First-principles data

Mg4Zr3 in I4/mmm; r2SCAN+rVV10 (remark: the magnetic order is undecided); net spin moment: 0.14 μB/atom
Y2CTe in P63/mmc; DFT (r2SCAN); elastic shear modulus: 62 GPa; Young's modulus E: 151 GPa
ZnAl4S7 in Pmn21; an optimally tuned hybrid with spin-orbit coupling; calculated bandgap energy: 5.32 eV
(111̄) Ca2 Ir2 Si1 surface in #15, slab: large; DFT (r2SCAN); hydrogen adsorption energy calculated with the r²SCAN functional: -0.86 eV; adsorption energy of OH calculated with the r²SCAN functional: -1.84 eV; E_ads(H) − E_ads(OH) (r²SCAN): 0.97 eV
(110) Ag1 Al1 S4 Sn1 surface in #91; DFT (r2SCAN); ionization energy: 5.76 eV
Ba2 S8 Sn3 in #12; hybrid DFT (HSE06); average volume per atom: 27.6 Å³/atom
Hf1 O9 V3 in #14; r2SCANh; calculated bandgap energy: 2.58 eV
Co1 Ga1 H1 Nd1 in #129; DFT (r2SCAN); E_form: -0.49 eV atom⁻¹
Mo1 Nb3 W1 in #12; r2SCAN+rVV10; net spin moment: 0.00 μB/atom
Cu2 Ga2 S3 Se1 in #5; DFT (r2SCAN); average volume per atom: 19.3 Å³/atom
Ge1 Rb3 S3 in #12; DFT (r2SCAN); E_form: -1.21 eV atom⁻¹
Cd1 Mg4 Te5 in #156; r2SCAN with spin-orbit coupling; r²SCAN spin-splitting energy ΔE at the VBM: 0.000 meV; linear spin-splitting coefficient at the valence band maximum (r2SCAN): 0.00 eV Å; Rashba contribution to the spin texture at the valence band edge (r2SCAN): 0.00 %; r²SCAN spin-splitting energy ΔE at the CBM: 0.000 meV; linear spin-splitting coefficient at the conduction band minimum (r2SCAN): 0.30 eV Å
(010) C3 Hf1 Nb1 Ti1 surface in #44; DFT (r2SCAN); E_surf: 1.63 J/m²
Ir1 S5 Tm7 in #36, neutral V_S defect, S-rich chemical potentials; DFT (r2SCAN); defect formation energy: 4.59 eV
Ag2 Be1 Se4 Si1 in #82; the study of doping limits (r2SCAN, against HSE06's band edges); n-type pinning energy below the CBM: 1.151 eV; p-type Fermi level limit above Ev: 0.04 eV
(110) In1 O1 Sr3 surface in #221; DFT (r2SCAN); E_surf: 0.67 J/m²
Li5 N4 Re1 in #59; DFT (r2SCAN); energy of the self-trapped hole level above the valence band maximum: 0.71 eV; STH binding energy: 0.21 eV
Ba2 F2 Fe2 O1 S2 in #139, carriers: holes; hybrid DFT (HSE06) (remark: or more, without spin-orbit coupling); HSE06 hole effective mass along the heaviest direction: 50 m0
2-manganese tetraphosphide; the study of doping limits (r2SCAN+rVV10, against HSE06's band edges); n-type pinning energy below the CBM: -0.43 eV; p-type Fermi level limit above Ev: -0.90 eV
orthorhombic yttrium orthoferrite; hybrid DFT (HSE06); calculated bandgap energy: 3.63 eV; vs measured: band gap = 2.6 eV
Ca3AuSn3 in C2/m; DFT (r2SCAN); net spin moment: 0.00 μB/atom
Cu4Te5Se in Pmmn; DFT (r2SCAN); E_form: -0.01 eV atom⁻¹
LiRuSn4 in I4/mcm; r2SCAN+rVV10; degree of elongation of the equilibrium particle shape: 1; flatness of the minimum-surface-energy crystal shape: 1.27; largest {hkl} Wulff area fraction: 19 %; average surface energy of the equilibrium crystal shape: 1.05 J/m²; E_f of a 5 nm nanoparticle: -0.094 eV atom⁻¹; particle sphericity from the Wulff construction: 0.97
half-Heusler NbRuSb; HSE06 with spin-orbit coupling where it matters, averaged at 300 K, over all directions; ⟨mh*⟩ (HSE06): 0.69 m0